First-principles data

PBEsol predicts that Pb3ZrTi2O9 [Cmmm] has a cell parameter a of 5.651 Å, a b lattice parameter of 16.94 Å, a c of 4.019 Å, a theoretical density of 8.221 g/cm³ and an average nearest-neighbor distance of 2.088 Å. PBE+U gives Eu2ZnGe3 [P-3m1] a cell parameter a of 4.302 Å and a c of 18.33 Å.